{"formula": "LiBe4AlN4", "sg": "P2/m", "xc": "r2SCAN meta-GGA", "net spin moment [Bohr magnetons per atom]": 0.00}
{"formula": "lithium yttrium iodide", "sg": "P31m", "xc": "r2SCAN+rVV10", "net spin moment [Bohr magnetons per atom]": 0.00}
{"formula": "KGdBr4", "sg": "P2/m", "xc": "r2SCAN+rVV10", "net spin moment [Bohr magnetons per atom]": 0.00}
{"formula": "RbCu5S3", "sg": "Pmma", "xc": "r2SCAN meta-GGA", "net spin moment [Bohr magnetons per atom]": 0.00}
{"formula": "UGeTe", "sg": "P21/m", "xc": "r2SCAN meta-GGA", "net spin moment [Bohr magnetons per atom]": 0.00}
{"formula": "LaMgVO5", "sg": "P2_1/c", "xc": "r2SCAN meta-GGA", "net spin moment [Bohr magnetons per atom]": 0.00}
{"formula": "YZnGa", "sg": "P6_3/mmc", "xc": "r2SCAN+rVV10", "net spin moment [Bohr magnetons per atom]": 0.00}
{"formula": "TlCd2Cl7", "sg": "R-3m", "xc": "r2SCAN+rVV10", "net spin moment [Bohr magnetons per atom]": 0.00}
{"formula": "K2NiF4-type barium orthoplumbate", "xc": "r2SCAN+rVV10", "net spin moment [Bohr magnetons per atom]": 0.00}
{"formula": "bismuth tellurochloride", "sg": "P6_3mc", "xc": "r2SCAN+rVV10", "net spin moment [Bohr magnetons per atom]": 0.00}
{"formula": "LuAcAg2", "sg": "Fm-3m", "xc": "r2SCAN meta-GGA", "net spin moment [Bohr magnetons per atom]": 0.00}
{"formula": "MgZrTeO6", "sg": "P321", "xc": "r2SCAN meta-GGA", "net spin moment [Bohr magnetons per atom]": 0.00}
{"formula": "BaAg2SnS4", "sg": "I222", "xc": "r2SCAN+rVV10", "net spin moment [Bohr magnetons per atom]": 0.00}
{"formula": "LaYTe3", "sg": "Fddd", "xc": "r2SCAN+rVV10", "net spin moment [Bohr magnetons per atom]": 0.00}
{"formula": "LaMg2Ge2", "sg": "P4/mmm", "xc": "r2SCAN meta-GGA", "net spin moment [Bohr magnetons per atom]": 0.00}
{"formula": "CaTm2S4", "sg": "Imma", "xc": "r2SCAN meta-GGA", "remark": "4f moments left out", "net spin moment [Bohr magnetons per atom]": 0.00}
{"formula": "KLu4Au5", "sg": "P4/mmm", "xc": "r2SCAN+rVV10", "net spin moment [Bohr magnetons per atom]": 0.00}
{"formula": "Na2ZnS2", "sg": "Ibam", "xc": "r2SCAN meta-GGA", "net spin moment [Bohr magnetons per atom]": 0.00}
{"formula": "NaAuSn", "sg": "Pnma", "xc": "r2SCAN meta-GGA", "net spin moment [Bohr magnetons per atom]": 0.00}
{"formula": "Nd4CdS5F4", "sg": "P4/nmm", "xc": "r2SCAN meta-GGA", "remark": "4f moments left out", "net spin moment [Bohr magnetons per atom]": 0.00}
{"formula": "A15 Mo3Ir", "xc": "r2SCAN meta-GGA", "net spin moment [Bohr magnetons per atom]": 0.00}
{"formula": "Pr2ZnGeO6", "sg": "R-3", "xc": "r2SCAN meta-GGA", "remark": "4f moments left out", "net spin moment [Bohr magnetons per atom]": 0.00}
{"formula": "Ac2ZnTiO6", "sg": "Fm-3m", "xc": "r2SCANh", "net spin moment [Bohr magnetons per atom]": 0.00}
{"formula": "BaPbTi2O6", "sg": "Amm2", "xc": "r2SCAN+rVV10", "net spin moment [Bohr magnetons per atom]": 0.00}
{"formula": "RaPb3", "sg": "Pm-3m", "xc": "r2SCAN+rVV10", "net spin moment [Bohr magnetons per atom]": 0.00}
{"formula": "Nd8HgS9F8", "sg": "I4/mmm", "xc": "r2SCAN meta-GGA", "remark": "4f moments left out", "net spin moment [Bohr magnetons per atom]": 0.00}
{"formula": "Ba3AsO", "sg": "Pnma", "xc": "r2SCAN+rVV10", "net spin moment [Bohr magnetons per atom]": 0.00}
{"formula": "cadmium sulfate", "sg": "Cmcm", "xc": "r2SCAN meta-GGA", "net spin moment [Bohr magnetons per atom]": 0.00}
{"formula": "zirconium nitride fluoride", "sg": "Fmmm", "xc": "r2SCAN+rVV10", "net spin moment [Bohr magnetons per atom]": 0.00}
{"formula": "AgSnSb2Te5", "sg": "P3m1", "xc": "r2SCAN+rVV10", "net spin moment [Bohr magnetons per atom]": 0.00}
{"formula": "zirconium silicon selenide", "sg": "P4/nmm", "xc": "DFT-LDA", "net spin moment [Bohr magnetons per atom]": 0.00}
{"formula": "fergusonite lanthanum niobate", "xc": "r2SCAN+rVV10", "net spin moment [Bohr magnetons per atom]": 0.00}